{"formula": "MnNiCl2Br2", "sg": "C2/m", "xc": "rVV10", "cell volume per atom [Å3/atom]": 24}